[RPBE on rescaled rev-vdW-DF2 geometries] Mo(100) slab with a single Zr-for-Mo substitution at 3.0 Å depth (remark: the same calculation in rev-vdW-DF2 missed its lab check on pure metals): substitution energy (Zr taken from solid Zr, Mo returned to solid Mo) = -0.16 eV, segregation energy (from the like site 4.6 Å deep, negative if this site is favored) = -0.38 eV
[ωB97M-V//ωB97X-D3(BJ)] gas-phase ion-pair formation e⁻ + Ti(OMe)4(NHMe2) → Ti(OMe)3(NHMe2)⁺ + OCH3⁻ + e⁻ (remark: not checked against measurements): thermochemical threshold energy at 0 K = 7.18 eV
[HSE06] c-In₂O₃, hafnium–fluorine complex (Hf_In–Fᵢ), charge +1, spin 1/2, on the In site with 6 O at a mean 2.19 Å, about C1 symmetry, nucleus: In with 6 O at 2.09 to 2.23 Å, 2.13 Å from the atom with the most spin (remark: a lower, rearranged state exists; the isotropic part lacks core polarization): isotropic ¹¹⁵In hyperfine coupling a = -90.1 MHz, axial ¹¹⁵In hyperfine coupling b (A∥ = a + 2b) = -2.21 MHz
[r2SCAN+rVV10//rev-vdW-DF2] reaction HCOOH* → HCOO* + H* on Ir(111) precovered with 1.9 hfac per nm², 1.61 nm² cell, hfac: hexafluoroacetylacetonate (remark: the same calculation in rev-vdW-DF2 missed its lab check on clean surfaces' barriers; the clean surface's cell may differ in width): energy of the transition state less that on the clean surface, both relative to the gas = 0.04 eV